optB88-vdW//PBE0-D3(BJ) predicts that the gas-phase reaction Al(N(CH3)2)2(acac) → Al(N(CH3)2)(CH3N)(acac) + CH3 (acac: acetylacetonate) (remark: not checked against measurements) has an enthalpy of reaction at 298 K of 348.4 kJ/mol.